Computed values

[r2SCAN] orthorhombic ZrHf2Sb (Cmcm, no. 63): density = 10.52 g/cm³, energy above competing phases = 7 meV/atom, cohesive energy = 5.76 eV/atom, states at Fermi level = 0.78 per eV per atom
[r²SCAN+rVV10] trigonal Bi2Mg2Ba (P-3m1, no. 164): density = 5.93 g/cm³, energy above competing phases = -98 meV/atom, cohesive energy = 2.98 eV/atom; vs observed: density 5.95 g/cm³ (Al2CaSi2 type, X-ray density)
[r2SCAN] tetragonal AgDyTe2 (P-42_1m, no. 113): density = 7.35 g/cm³, energy above competing phases = 3 meV/atom; vs observed: density 7.5 g/cm³ (tetragonal, AgGdTe2 type, X-ray)
[r2SCAN] Y11Ir4Tl9 (Cmmm): density = 10.02 g/cm³, energy above competing phases = -12 meV/atom, cohesive energy = 4.49 eV/atom, states at Fermi level = 0.51 per eV per atom
[r2SCAN] orthorhombic Al5Ti3 (Cmmm, no. 65): density = 3.64 g/cm³, energy above competing phases = 38 meV/atom, cohesive energy = 4.43 eV/atom, states at Fermi level = 0.53 per eV per atom
[r2SCAN] hexagonal AlNb4C3 (P6_3/mmc, no. 194): density = 6.95 g/cm³, energy above competing phases = 13 meV/atom, cohesive energy = 7.16 eV/atom, states at Fermi level = 0.28 per eV per atom; vs observed: density 7.09 g/cm³ (413 MAX phase, theoretical density from lattice parameters)
[r2SCAN] rhombohedral Nb3TiO6 (R-3, no. 148): density = 5.37 g/cm³, energy above competing phases = -53 meV/atom, cohesive energy = 6.89 eV/atom
[r2SCAN] orthorhombic AlLa2Ge2 (Immm, no. 71): density = 6.08 g/cm³, energy above competing phases = 74 meV/atom, cohesive energy = 4.63 eV/atom, states at Fermi level = 0.39 per eV per atom
[r²SCAN+rVV10] orthorhombic BiBa3As4 (Immm, no. 71): density = 5.74 g/cm³, energy above competing phases = 44 meV/atom, cohesive energy = 3.70 eV/atom, states at Fermi level = 0.36 per eV per atom
[r2SCAN] hexagonal Al5Mn (P-62m, no. 189): density = 3.54 g/cm³, energy above competing phases = 60 meV/atom, cohesive energy = 3.63 eV/atom, states at Fermi level = 0.41 per eV per atom
[r²SCAN+U] triclinic W2ZnLi2O8 (P-1, no. 2): density = 7.02 g/cm³, energy above competing phases = -5 meV/atom
[r²SCAN+rVV10] orthorhombic NbAgCs2Se4 (Fddd, no. 70): density = 4.71 g/cm³, energy above competing phases = -24 meV/atom, cohesive energy = 3.91 eV/atom
[r2SCAN] tetragonal AlRu4Si3 (I4/mmm, no. 139): density = 8.59 g/cm³, energy above competing phases = 5 meV/atom, cohesive energy = 6.08 eV/atom, states at Fermi level = 0.17 per eV per atom
[r2SCAN] rhombohedral U2YO7 (R-3m, no. 166): density = 8.75 g/cm³, energy above competing phases = 28 meV/atom, cohesive energy = 7.04 eV/atom
[r²SCAN+rVV10] monoclinic ordered Bi2Te2.5Se0.5 (C2/m, no. 12): density = 7.37 g/cm³, energy above competing phases = 99 meV/atom, cohesive energy = 2.75 eV/atom, states at Fermi level = 0.04 per eV per atom
[r2SCAN] Mn2RhSn3 (Cmmm): density = 7.85 g/cm³, energy above competing phases = -10 meV/atom, cohesive energy = 3.83 eV/atom, states at Fermi level = 0.37 per eV per atom